adsorbed TiCl on the aluminum-terminated (110) surface of Al3Ti already bearing 5.7 Al(CH3) per square nanometer, 1.4 nm² of surface per periodic cell; rev-vdW-DF2 (remark: the layer has a lower arrangement that the search missed; the search may have missed a lower arrangement of the layer); minimum bond length from adsorbed-species titanium to surface aluminum 2.71 Å; minimum Ti-Ti bond length between adsorbate and surface 2.73 Å; minimum bond length from adsorbed-species chlorine to surface aluminum 2.43 Å; Ti–Cl bond distance in the adsorbate 2.42 Å